First-principles data

OSG (SiCOH) with a Si-CH2-Si to Si-O-Si ratio of 1:3 (Si32C16O48H32 cell), reaction Si-O + HCl → Si-Cl + H-O of one molecule with one Si-O bond, at one 1.62 Å bond picked as typical, with the attacked Si bonded to 4 O, and the leaving O to 2 Si at an angle of 144° to the bond
functional: rev-vdW-DF2 on r²SCAN+rVV10 geometries
remark: not checked against measurements; the glass is a bond-switching model
insertion energy of the intact molecule from the gas phase to a site beside the bond in the empty glass: -0.32 eV

amorphous organosilicate dielectric (SiCOH) containing one -CH3 group per silicon atom (simulated as Si22C22O33H66), reaction Si-O + H2O → Si-OH + H-O of one molecule with one Si-O bond, at one 1.63 Å bond picked as typical, with the attacked Si bonded to 3 O and 1 C, and the leaving O to 2 Si at an angle of 130° to the bond
functional: r²SCAN+rVV10
remark: not checked against measurements; the glass is a bond-switching model
insertion energy of the intact molecule from the gas phase to a site beside the bond in the empty glass: -0.45 eV

porous organosilicate glass (SiCOH) with two methyl groups to three Si (modelled as Si27C18O45H54), reaction Si-CH3 + HF → Si-F + CH4 of one molecule with one Si-CH3 bond, at one 1.84 Å bond picked for a low product, with the attacked Si bonded to 3 O and 1 C, and the leaving C to 3 H and 1 Si at angles of 109°, 111° and 113° to the bond
functional: r²SCAN on r²SCAN+rVV10 geometries
remark: not checked against measurements; the glass is a bond-switching model
insertion energy of the intact molecule from the gas phase to a site beside the bond in the empty glass: -0.08 eV

borophosphosilicate glass with three B and two P to 14 Si (modelled as Si28B6P4O75), reaction P-O + H2O → P-OH + H-O of one molecule with one P-O bond, at one 1.56 Å bond picked as typical, with the attacked P bonded to 4 O, and the leaving O to 1 P and 1 Si at an angle of 151° to the bond
functional: r²SCAN+rVV10
remark: not checked against measurements; the glass is a bond-switching model; other bonds change too
insertion energy of the intact molecule from the gas phase to a site beside the bond in the empty glass: -0.98 eV